DFT (r2SCAN) gives YHfP$_{2}$ (R-3m, No. 166) a DOS at E$_{F}$ of 0.35 per eV per atom.
DFT (r2SCAN) gives HfNbSn$_{4}$ (I4/mcm, No. 140) a DOS at E$_{F}$ of 0.59 per eV per atom.